| Compound | Method | First-electron trap depth [eV] | E_B [eV] |
|---|---|---|---|
| O_3c vacancy with Ti and Sr neighbors in HfO2 under Δμ(O) = −1 eV | VASP (PBEsol, Makov-Payne) | 1.01 | 2.67 |